DFT results

arsenic sulfoiodide (AsSI) (P-1) / rVV10 / computed minimum direct energy gap: 1.464 eV